DFT results

clean RuAl(110), Cl atom (bonded to Nb, and to Ru of the surface; one of 4 alike) of intact adsorbed NbCl5, θ = 1.00 nm⁻² / PBEsol ΔSCF on r²SCAN+rVV10 geometries (remark: not checked against measurements; at best metastable, as a reacted form is lower) / Cl 2p3/2 CLS w.r.t. Nb-bound Cl in NbCl5(g) (heavy-neighbour distance 2.27 Å, adsorbate-free surface WF added) -2.62 eV
bare TiN(100), Cl atom (bonded to Mo, and to Ti of the surface; one of 2 alike) of intact adsorbed MoO2Cl2, coverage 0.86 per nm² / PBEsol ΔSCF on r²SCAN+rVV10 geometries (remark: not checked against measurements) / Cl 2p3/2 XPS chemical shift referenced to Cl bonded to Mo in the free MoO2Cl2 molecule after addition of the adsorbate-free surface's work function -4.72 eV
uncovered (111) face of copper, Cl atom (bonded to 3 Cu of the surface) of the adsorbed product of the step HfCl4 → HfCl3* + Cl*, θ = 1.14 nm⁻² / RPBE ΔSCF on r²SCAN+rVV10 geometries (remark: not checked against measurements; the product may have lower forms) / Cl 2p3/2 XPS chemical shift referenced to Cl bonded to Hf in the free HfCl4 molecule after addition of the adsorbate-free surface's work function -3.04 eV
uncovered (111) face of iridium, Cl atom (in Cl4Ta; bonded to Ta) of the adsorbed product of the step TaCl5 → TaCl4* + Cl*, θ = 0.98 nm⁻² / r²SCAN ΔSCF on r²SCAN+rVV10 geometries (remark: not checked against measurements; the product may have lower forms) / Cl 2p3/2 BE shift (adsorbate-free surface's work function added, ref. average of the inequivalent Ta-bonded Cl atoms in TaCl5 gas) -1.93 eV / initial-state part of the Cl 2p3/2 shift (relative to Cl bonded to Ta in gaseous TaCl5, the mean over its unlike such atoms, after adding the adsorbate-free surface's work function) 0.03 eV / final-state (screening) part of the Cl 2p3/2 shift (relative to Cl bonded to Ta in gaseous TaCl5, the mean over its unlike such atoms, after adding the adsorbate-free surface's work function) -1.96 eV
uncovered (0001) face of ruthenium, Cl atom (in Cl3W; bonded to W) of reacted WCl5 (split into Cl3W (on Ru) and 2 × Cl (on Ru)), θ = 0.99 nm⁻² / RPBE ΔSCF on r²SCAN+rVV10 geometries (remark: not checked against measurements; other products may be lower) / Cl 2p3/2 XPS chemical shift referenced to Cl bonded to H in the free HCl molecule after addition of the adsorbate-free surface's work function -4.64 eV
amorphous HfO2 with 6.7 OH per nm², Cl atom (bonded to Mo; accepting an H bond from O) of intact adsorbed MoOCl4, coverage 0.84 per nm² / r²SCAN ΔSCF on r²SCAN+rVV10 geometries (remark: not checked against measurements; one small patch, and a learned potential made the glass; at best metastable, as a reacted form is lower; a bond of the surface opens) / Cl 2p3/2 binding energy shift relative to Cl bonded to Mo in gas-phase MoOCl4 -3.11 eV / initial-state part of BE(Cl 2p3/2) − BE(2p3/2 of Mo-bonded Cl in MoOCl4 gas) -2.32 eV / electronic relaxation part of the chlorine 2p3/2 XPS shift, referenced to Cl attached to Mo in MoOCl4 vapour -0.79 eV
surface-hydroxylated bixbyite-structured In2O3(111) bearing 3.4 bridge-bonded OH per nm², Cl atom (in ClMoO2; bonded to Mo) of the adsorbed product of the step O-H* + MoO2Cl2 → O-MoO2Cl* + HCl, θ = 0.56 nm⁻² / PBEsol ΔSCF on r²SCAN+rVV10 geometries (remark: not checked against measurements; the product may have lower forms) / Cl 2p3/2 binding energy shift relative to Cl bonded to Mo in gas-phase MoO2Cl2 -1.95 eV
hexagonal La2O3 with a bare (0001) surface, Cl atom (in ClMoO2; bonded to Mo) of the adsorbed product of the step MoO2Cl2 → MoO2Cl* + Cl*, θ = 0.83 nm⁻² / r²SCAN ΔSCF on r²SCAN+rVV10 geometries (remark: not checked against measurements; the product may have lower forms; a little less sure, as it converged slowly) / Cl 2p3/2 binding energy shift relative to Cl bonded to Mo in gas-phase MoO2Cl2 -3.84 eV / electronic relaxation part of the chlorine 2p3/2 XPS shift, referenced to Cl attached to Mo in MoO2Cl2 vapour -1.14 eV
pristine CoSi2(111) terminated by a complete Si–Co–Si triple layer, Cl atom (bonded to Hf, and to Si of the surface; one of 2 alike) of intact adsorbed HfCl4, θ = 0.91 nm⁻² / r²SCAN ΔSCF on r²SCAN+rVV10 geometries (remark: not checked against measurements; at best metastable, as a reacted form is lower) / Cl 2p3/2 XPS chemical shift referenced to Cl bonded to Hf in the free HfCl4 molecule after addition of the adsorbate-free surface's work function -2.05 eV / Cl 2p3/2 BE shift, initial-state part (adsorbate-free surface WF added, reference: Cl bonded to Hf in gas-phase HfCl4) 0.65 eV / final-state effect on the Cl 2p3/2 core-electron binding energy shift from Cl bonded to Hf in gaseous HfCl4, with energy scales aligned by adding the adsorbate-free surface's work function -2.70 eV
uncovered (110) face of molybdenum, Cl atom (bonded to Ta, and to 2 Mo of the surface; one of 2 alike) of intact adsorbed TaCl5, θ = 0.89 nm⁻² / r²SCAN ΔSCF on r²SCAN+rVV10 geometries (remark: not checked against measurements; at best metastable, as a reacted form is lower) / Cl 2p3/2 CLS w.r.t. Ta-bound Cl in TaCl5(g) (heavy-neighbour distance 2.27 Å, adsorbate-free surface WF added) -2.46 eV / initial-state part of the Cl 2p3/2 shift (relative to Cl bonded to Ta in gaseous TaCl5, 2.27 Å from its heavy neighbour, after adding the adsorbate-free surface's work function) 0.12 eV / final-state (screening) part of the Cl 2p3/2 shift (relative to Cl bonded to Ta in gaseous TaCl5, 2.27 Å from its heavy neighbour, after adding the adsorbate-free surface's work function) -2.58 eV
amorphous InGaZnO4 surface at a coverage of 6.9 OH per nm², Cl atom (in Cl4Ta; bonded to Ta; accepting an H bond from O; one of 2 alike) of reacted TaCl5 (split into Cl4Ta (on In and O) and Cl (on Ga)), θ = 0.86 nm⁻² / HSE06 ΔSCF on r²SCAN+rVV10 geometries (remark: not checked against measurements; one small patch, and a learned potential made the glass; the surface is metastable, as it has a lower form; other products may be lower) / Cl 2p3/2 core-electron binding energy (CEBE) shift referenced to the mean CEBE of the inequivalent Cl atoms attached to Ta in an isolated TaCl5 molecule -2.41 eV
β-Si3N4(0001) surface with 6.0 NH2 and 6.0 NH groups per nm², Cl atom (in Cl4H5HfN3Ta; bonded to Ta; Cl-Ta 2.40 Å) of the adsorbed product of the step Hf-N-H* + TaCl5 → Hf-N-TaCl4* + HCl (earlier: HfCl4 binds at N-H and loses Cl as HCl, then NH3 replaces the grafted group's Cl with NH2, releasing HCl (three times)), θ = 0.67 nm⁻² / HSE06 ΔSCF on r²SCAN+rVV10 geometries (remark: not checked against measurements; the product may have lower forms) / Cl 2p3/2 core-electron binding energy (CEBE) shift referenced to the mean CEBE of the inequivalent Cl atoms attached to Ta in an isolated TaCl5 molecule -4.74 eV
adsorbate-free Si(100) with buckled Si-Si dimers in a p(2×2) arrangement, Cl atom (bonded to Al, and to Si of the surface; one of 2 alike) of intact adsorbed AlMeCl2, θ = 0.85 nm⁻² / HSE06 ΔSCF on r²SCAN+rVV10 geometries (remark: not checked against measurements; at best metastable, as a reacted form is lower) / core-level Cl 2p3/2 binding-energy shift (relative to Cl bonded to Al in gaseous AlMeCl2) -1.08 eV
bare (10-10) facet of hexagonal wurtzite ZnO, Cl atom (bonded to 2 Zn of the surface) of the adsorbed product of the step MoO2Cl2 → MoO2Cl* + Cl*, θ = 0.75 nm⁻² / HSE06 ΔSCF on r²SCAN+rVV10 geometries (remark: not checked against measurements; the product may have lower forms) / Cl 2p3/2 binding energy shift relative to Cl bonded to Mo in gas-phase MoO2Cl2 -2.80 eV
hydroxylated alpha-phase Al2O3 (0001) with 15.3 × 10¹⁴ bridging OH groups per cm², Cl atom (in CH3AlCl; bonded to Al; accepting an H bond from O) of the adsorbed product of the step O-H* + AlMe2Cl → O-AlMeCl* + CH4, θ = 0.73 nm⁻² / r²SCAN ΔSCF on r²SCAN+rVV10 geometries (remark: not checked against measurements; the product may have lower forms) / core-level Cl 2p3/2 binding-energy shift (relative to Cl bonded to Al in gaseous AlMe2Cl) -3.33 eV / initial-state part of the Cl 2p3/2 shift (relative to Cl bonded to Al in gaseous AlMe2Cl) -2.24 eV / final-state (screening) part of the Cl 2p3/2 shift (relative to Cl bonded to Al in gaseous AlMe2Cl) -1.09 eV
amorphous SiO2 with 4.1 OH per nm², Cl atom (in Cl2Ta; bonded to Ta) of the adsorbed product of the step O-H* + (O)2TaCl3* → (O)3TaCl2* + HCl (earlier: TaCl5 binds at O-H and loses Cl as HCl, then the grafted group loses Cl as HCl to another O-H), coverage 0.69 per nm² / PBEsol ΔSCF on r²SCAN+rVV10 geometries (remark: not checked against measurements; one small patch, and a learned potential made the glass; the surface is metastable, as it has a lower form; the product may have lower forms) / Cl 2p3/2 core-electron binding energy (CEBE) shift referenced to the mean CEBE of the inequivalent Cl atoms attached to Ta in an isolated TaCl5 molecule -0.25 eV
hydroxylated monoclinic ZrO2(-111), with 4.5 bridging OH per nm², Cl atom (bonded to Zr of the surface; accepting an H bond from O) of reacted Si(nPr)Cl3 (split into C3H7Cl2Si (on O and Zr) and Cl (on Zr)), coverage 0.75 per nm² / PBEsol ΔSCF on r²SCAN+rVV10 geometries (remark: not checked against measurements; other products may be lower) / core-level Cl 2p3/2 binding-energy shift (relative to Cl bonded to Si in gaseous Si(nPr)Cl3) -3.69 eV
bare (010) surface of NiSi (space group Pnma, b < a and b < c), Cl atom (bonded to W) of intact adsorbed WOCl4, θ = 0.89 nm⁻² / r²SCAN ΔSCF on r²SCAN+rVV10 geometries (remark: not checked against measurements; the thin slab distorts; the surface is metastable, as it has a lower form; at best metastable, as a reacted form is lower; a charge-transfer final state, so the main line may lie higher) / Cl 2p3/2 XPS chemical shift referenced to Cl bonded to W in the free WOCl4 molecule after addition of the adsorbate-free surface's work function -3.39 eV / final-state effect on the Cl 2p3/2 core-electron binding energy shift from Cl bonded to W in gaseous WOCl4, with energy scales aligned by adding the adsorbate-free surface's work function -2.02 eV
bare cubic TaN(100), distorted, Cl atom (bonded to Hf, and to Ta of the surface; one of 4 alike) of intact adsorbed HfCl4, coverage 0.65 per nm² / r²SCAN ΔSCF on r²SCAN+rVV10 geometries (remark: not checked against measurements; the thin slab distorts; the surface is metastable, as it has a lower form; the slab is probably too thin, so it may be 0.4 eV off) / Cl 2p3/2 XPS chemical shift referenced to Cl bonded to Hf in the free HfCl4 molecule after addition of the adsorbate-free surface's work function -2.94 eV / Cl 2p3/2 BE shift, initial-state part (adsorbate-free surface WF added, reference: Cl bonded to Hf in gas-phase HfCl4) -0.67 eV / final-state effect on the Cl 2p3/2 core-electron binding energy shift from Cl bonded to Hf in gaseous HfCl4, with energy scales aligned by adding the adsorbate-free surface's work function -2.27 eV
uncovered (111) face of rhodium, Cl atom (bonded to Si; one of 2 alike) of intact adsorbed Si2Cl6, θ = 1.01 nm⁻² / r²SCAN ΔSCF on r²SCAN+rVV10 geometries (remark: not checked against measurements; at best metastable, as a reacted form is lower; a charge-transfer final state, so the main line may lie higher) / Cl 2p3/2 XPS chemical shift referenced to Cl bonded to Si in the free Si2Cl6 molecule after addition of the adsorbate-free surface's work function -1.52 eV / final-state effect on the Cl 2p3/2 core-electron binding energy shift from Cl bonded to Si in gaseous Si2Cl6, with energy scales aligned by adding the adsorbate-free surface's work function -2.02 eV
uncovered (110) face of tungsten, Cl atom (in Cl2Si; bonded to Si, and to W of the surface) of reacted Si2Cl6 (split into ClSi (on W), Cl2Si (on W) and 3 × Cl (on W)), θ = 0.88 nm⁻² / r²SCAN ΔSCF on r²SCAN+rVV10 geometries (remark: not checked against measurements; other products may be lower) / Cl 2p3/2 XPS chemical shift referenced to Cl bonded to Si in the free Si2Cl6 molecule after addition of the adsorbate-free surface's work function -2.96 eV / Cl 2p3/2 BE shift, initial-state part (adsorbate-free surface WF added, reference: Cl bonded to Si in gas-phase Si2Cl6) -0.16 eV / final-state effect on the Cl 2p3/2 core-electron binding energy shift from Cl bonded to Si in gaseous Si2Cl6, with energy scales aligned by adding the adsorbate-free surface's work function -2.80 eV
uncovered (111) face of aluminum, Cl atom (in Cl2MoO; bonded to Mo, and to Al of the surface) of the adsorbed product of the step MoO2Cl2 → MoOCl2* + O*, θ = 0.91 nm⁻² / PBEsol ΔSCF on r²SCAN+rVV10 geometries (remark: not checked against measurements; the product may have lower forms) / Cl 2p3/2 XPS chemical shift referenced to Cl bonded to Mo in the free MoO2Cl2 molecule after addition of the adsorbate-free surface's work function -3.61 eV
clean GaAs(110), Cl atom (bonded to Ga of the surface) of reacted HCl (split into Cl (on Ga) and H (on As)), θ = 0.74 nm⁻² / HSE06 ΔSCF on r²SCAN+rVV10 geometries (remark: not checked against measurements; other products may be lower) / Cl 2p3/2 binding energy shift relative to Cl bonded to H in gas-phase HCl -4.80 eV